Computed values

[ωB97M-V/SMD//B3LYP-D4] first intermediate on the reaction profile for Ge-Si bond breaking in water with HF as the etchant (SiGe represented by the Ge(SiH3)(OH)2-SiH3 cluster), 3 further explicit waters, etchant at 1 mol/L, associative path; at this point: adduct: Ge-Si Wiberg bond order (bond to the leaving group) = 0.94, intrinsic atomic orbital charge on the central Ge = 0.89 e, intrinsic atomic orbital charge on the leaving Si = 0.41 e, Ge-F Wiberg bond order (new bond) = 0.33
[PBE0-D3(BJ)] the gas-phase reaction Ti(CH3CH(CH3)O)4 → Ti(CH3CH(CH3)O)3(CH3) + CH3CHO: magnitude of the transition state's imaginary frequency = 210 cm-1, C-C distance in the transition state (breaking bond) = 2.41 Å, Ti-O distance in the transition state (breaking bond) = 2.162 Å, Ti-C distance in the transition state (forming bond) = 2.219 Å
[DD-PBE0 on HSE06 geometries] 3C-carborundum (F-43m, cubic), N_i, 3C polytype, charge +2, spin 1/2, about C2v symmetry, nucleus: Si with 4 C at 1.84 to 1.89 Å, 2.65 Å from the atom with the most spin, mean of 2 alike (remark: the isotropic part lacks core polarization): isotropic ²⁹Si hyperfine coupling a = -43.4 MHz, axial ²⁹Si hyperfine coupling b (A∥ = a + 2b) = -14.1 MHz
[PBEsol (partly with r2SCAN force constants) + T-matrix and Boltzmann transport] wurtzite InN (P63mc), P on N's site, neutral, 1e20 defects/cm³, 300 K, relaxation-time approximation (remark: the same calculation in r2SCAN missed its lab check; the host's gap nearly or wholly closes in this functional): phonon frequency (below which 50% of the heat is carried) = 1.9 THz, phonon mean free path (below which 50% of the heat is carried) = 210 nm
[r2SCAN+rVV10] OH-functionalized Si(100)-(2×1) with one OH/H pair on each dimer, identically oriented throughout the row, reaction O-H* + SiH2Cl2 → O-SiH2Cl* + HCl (first ligand exchange), cell area 1.18 nm² (remark: its k-points omit Γ, so the gap may be too wide): lowest unoccupied level of the slab (after the step, with any gaseous product gone, relative to vacuum) = -3.44 eV
[r2SCAN+rVV10] Si0.5Ge0.5(100)-(2×1), with one H on each dimer atom, etch step (*Si)2(*SiH)GeH + H(g) → (*Si)2GeH2 + *SiH• (H• breaking the Ge-Si dimer bond, from the Ge side), at a site where one Ge atom starts bonded to H at 1.54, Si at 2.40, Si at 2.41, Si at 2.44 Å, 1.22 nm² cell (remark: one random arrangement of the alloy): length of the new Ge-H bond in the product = 1.54 Å
[scalar-relativistic ωB97M-V] isolated He⁰–Ar⁰ atom pair, lowest-energy state found, zero impact parameter, as a function of c.m. collision energy (remark: the same calculation in r2SCAN missed its lab check on noble gases' repulsion below 80 eV): distance of closest approach (at 1000 eV) = 0.1906 Å, distance of closest approach (at 3000 eV) = 0.0963 Å
[ωB97M-V//ωB97X-D3(BJ)] gaseous ZnCp, name: (cyclopentadienyl)zinc: change in the cation's energy on relaxing from the neutral's geometry = -0.38 eV, change in the anion's energy on relaxing from the neutral's geometry = -0.57 eV
[r2SCAN ΔSCF on r2SCAN+rVV10 geometries] bare Ru(0001), surface Ru atom (bonded to 9 Ru, and to Ge of the adsorbate; level with the adsorbate-free surface's top heavy atom; one of 3 alike) beside reacted GeCl4 (split into ClGe (on Ru) and 3 × Cl (on Ru)), coverage 0.99 per nm² (remark: its lab check passed, but had no case like this; other products may be lower): core-level Ru 3d5/2 binding energy (from the Fermi level, calibrated to one measured line) = 279.56 eV, core-level Ru 3d5/2 binding-energy shift (relative to the substrate's own line) = -0.44 eV, initial-state part of the Ru 3d5/2 shift (relative to the substrate's own line) = -0.40 eV, final-state (screening) part of the Ru 3d5/2 shift (relative to the substrate's own line) = -0.04 eV
[r2SCAN on r2SCAN+rVV10 geometries] amorphous SiO2 with 4.1 OH per nm², C atom (in a molecule with no bond to the surface; bonded to O and 2 C; one of 2 alike) of intact adsorbed hexafluoroacetylacetone (enol), coverage 0.69 per nm² (remark: one small patch, and a learned potential made the glass; the surface is metastable, as it has a lower form): Bader charge of C (ground state) = 0.68 e, Bader charge of C (with the core hole, counting its charge) = -0.40 e, adsorbate's gain of Bader electrons with the core hole (which overstates the charge transfer) = 0.05, range of the initial-state C 1s shifts over the like atoms (highest less lowest) = 0.13 eV
[r2SCAN] rutile tin(IV) oxide, Re atom occupying a Sn lattice site, q = +3 (remark: such values missed their lab check): initial-state O 1s binding-energy shift from the perfect crystal (mean over 2 atoms 1.9 Å from the defect's centre, the lower in value of 2 sorts there) = 2.05 eV, initial-state O 1s binding-energy shift from the perfect crystal (mean over 4 atoms 1.9 Å from the defect's centre, the higher in value of 2 sorts there) = 2.39 eV, initial-state O 1s binding-energy shift from the perfect crystal (mean over 4 atoms 3.6 Å from the defect's centre) = 0.95 eV, initial-state O 1s binding-energy shift from the perfect crystal (mean over 3 atoms 3.7 Å from the defect's centre) = 1.23 eV
[PBE0-D3(BJ)//ωB97X-D3(BJ)] gaseous HfI(NMe2)2, name: bis(dimethylamido)iodohafnium (remark: not checked against measurements; probably a little low, as the bonds to iodine come out too short): vertical electron affinity = 0.32 eV, anion vertical detachment energy = 0.55 eV
[r2SCAN] a-InGaZnO (In:Ga:Zn = 4:1:1), In atom (neighbours O at 2.11, 2.13, 2.15, 2.18 and 2.19 Å; nearest metal In at 3.01 Å; 2.7 Å from the defect) at an O vacancy (charge +1; the missing O was bonded to 3 In; nearest metals In at 1.8 Å, In at 2.3 Å, In at 2.7 Å, In at 3.8 Å and In at 3.9 Å) (remark: a learned potential made the glass; it may ionize in a larger cell; this form is never the stable one in HSE06): net s spin on the atom (in its PAW sphere) = 0.007 electrons, net p spin on the atom (in its PAW sphere) = 0.005 electrons, net d spin on the atom (in its PAW sphere) = 0.002 electrons
[ωB97M-V//PBE0-D3(BJ)] gas-phase reaction BH2Et → BH + C2H6 (remark: not checked against measurements): reaction enthalpy at 298 K = 353.6 kJ/mol, Gibbs energy of reaction at 298 K and 1 bar = 318 kJ/mol, Gibbs energy of reaction at 500 K and 1 bar = 294 kJ/mol, Gibbs energy of reaction at 700 K and 1 bar = 271 kJ/mol
[PBEsol] Mg-doped wurtzite BeO with Mg on 4.17% of cation sites, cell and ions relaxed to zero stress, one Be46Mg2O48 SQS cell, single ferroelectric domain (remark: not checked against measurements): piezoelectric constant e33 = 0.55 C/m², piezoelectric constant e31 = -0.28 C/m², piezoelectric constant e15 = -0.12 C/m², piezoelectric constant e31,f of a clamped film = -0.40 C/m²
[ωB97M-V/SMD//B3LYP-D4] breaking of the Ga-P bond in a cluster model of GaP, Ga(OH)2(H2O)-PH2, on reaction with OH⁻ in the aqueous phase, 3 extra explicit H2O, [etchant] = 1 M, hydrolysis pathway (remark: this method missed its lab check; the change with temperature is unreliable; the metal has fewer neighbors than in many solids, so may react far more easily than its film; the metal may hold too few waters; ωB97M-V's barriers on metals are below measured ones): Gibbs energy barrier at 80 °C (largest rise from the reactants or any minimum reached first) = 89.0 kJ/mol, log10 of the Eyring rate per bond in s⁻¹ (80 °C, 1 mol/L of etchant) = -0.3
[RPBE//rev-vdW-DF2] Mo(NH3)F6(ad) → Mo(NH3)F5(ad) + F(ad) on β-Mo2N(001) (Mo/N-terminated) (remark: the program warned about an electronic state): activation barrier from the adsorbed reactant = 0.08 eV
[DD-RSH-CAM] HfZrO4 (P21), interstitial P, an ordered alloy (remark: the guest may have taken a host atom's site): distance from the P atom to its nearest neighbour, Hf (charge -3) = 2.39 Å
[rev-vdW-DF2] bare Mo(110), ordered monolayer of the phosphonic acid C12H27O3P (R-PO(OH)2 → RPO3H* + ½ H2, R = dodecyl) (remark: not checked against measurements; a small difference, which magnifies errors): reaction energy per added molecule (on going from 3.58 to 4.09 per nm², negative if favourable) = -4.0 eV, reaction energy per added molecule (on going from 4.09 to 4.77 per nm², negative if favourable) = -4.7 eV
[r2SCAN on r2SCAN+rVV10 geometries] Al2O3 in non-crystalline form, reaction Al-O + CH3OH → Al-OCH3 + H-O of one molecule with one Al-O bond, at one representative 1.81 Å Al–O bond, attacked Al coordinated by 4 O, leaving O by 4 Al at 105°, 106° and 109° to that bond (remark: barely checked against measurements; a learned potential made the glass; other bonds change too; probably about 0.2 eV too low, to judge by coupled cluster on molecules; the search is unsure in glasses with a metal; includes the molecule's move from another atom, where it may react more easily; a higher saddle may lie on the way): activation barrier (from the molecule's lowest state beside the bond) = 1.49 eV
[detailed balance with unit sticking on optB88-vdW//rev-vdW-DF2] HCN adsorbed on Si-terminated C54-TiSi2(111) (remark: the same calculation in rev-vdW-DF2 missed its lab check on binding energies): log10 of the desorption rate constant in s⁻¹ (200 °C) = 0.1, log10 of the desorption rate constant in s⁻¹ (300 °C) = 3.1, log10 of the desorption rate constant in s⁻¹ (400 °C) = 5.2
[LDA on r2SCAN geometries] Cu (copper) (Fm-3m, cubic), glide on (111) with slip vector 1/2[1-10] (remark: not checked against measurements): unstable stacking fault energy (relaxed only along the normal) = 614 mJ/m²
[r2SCAN + dilute-defect thermodynamics] RhSi (rhodium monosilicide) (P2_13, cubic), Si_i (remark: not checked against measurements; a host atom left its site as it relaxed; may not be converged with the cell's size): effective formation energy at low temperature (stoichiometric crystal) = 4.92 eV
[HSE06] N_S–V_S complex with the vacancy across the layer in free-standing monolayer 2H-WS2 (remark: such sites, shapes and spins missed their lab check): net spin moment (charge +1) = 0.0 μB, distance from the N atom to its nearest neighbour, W (charge +1) = 1.93 Å, Bader charge of the N atom (charge +1) = -1.46 e, net spin moment (charge 0) = 1 μB, distance from the N atom to its nearest neighbour, W (charge 0) = 1.94 Å, Bader charge of the N atom (charge 0) = -1.45 e